HSE06 on r2SCAN+rVV10 geometries gives Ruddlesden-Popper-type Sr₃Ti₂O₇ (coherently strained (001) film, biaxial ε_∥ = 0%, I4/mmm symmetry) (remark: not checked against measurements) a calculated band gap of 3.47 eV.
RPBE//r2SCAN+rVV10 predicts that a rearranged form of amorphous SiO2 with OH, after adsorbing 5.5 HF per nm² (1.45 nm² cell) (remark: a rebuilt layer, which a real surface needn't reach; one patch of a glass that a learned potential made) has a ΔE_vac vs. the unmodified surface (referenced to the potential deep in the slab) of 0.49 eV.